DFT results

PET-MAD (a learned potential) gives a Σ9(221) grain boundary in Cu with C in hole 1 and C in hole 3 and its roomy atom taken out and its tight atom taken out a GB segregation energy E$_{seg}$ per defect of -0.249 eV, an E$_{GB}$ of 2.03 J m-2 and a volume expansion per unit boundary area of 1.48 Å.
PET-MAD (a learned potential) predicts that a Σ19(116) grain boundary in Cu with S for its roomy atom has a GB segregation energy E$_{seg}$ per defect of 0.0509 eV, an E$_{GB}$ of 0.806 J m-2 and a volume expansion per unit boundary area of 0.599 Å.
PET-MAD (a learned potential) predicts that a (10-13) grain boundary in Ru with S in hole 1 and S for its tight atom, in a 2-fold cell has a GB segregation energy E$_{seg}$ per defect of -0.559 eV and a volume expansion per unit boundary area of 0.619 Å.
PET-MAD (a learned potential) gives the Σ13(510) boundary of Mo with S segregated to the compact substitutional site a GB segregation energy E$_{seg}$ per defect of -1.84 eV and a volume expansion per unit boundary area of 0.638 Å.